formula & symmetry & case & method & mean distance to the closest neighbouring atom [angstrom] & film thickness t from the outermost nuclear positions [angstrom] & minimum nearest-neighbour distance [angstrom] \\
\hline
CsRbS4Sb2(100) slab & C2, no. 5 & slab thickness = 19.7 Å & HSE06 hybrid DFT & 2.651 & 18.68 & 2.395 \\
NbPd8(100) slab & I4/mmm, no. 139 & slab thickness = 8.2 Å & r2SCAN meta-GGA & 2.690 & 6.835 & 2.671 \\
Co5Pd & P4/mmm & (110) surface, 5.4 Å film & DFT (PBEsol) & 2.403 & 3.940 & 2.336 \\
Al2HfSc4(0001) slab & R-3m, no. 166 & slab thickness = 14.5 Å & r2SCAN meta-GGA & 2.872 & 13.31 & 2.807 \\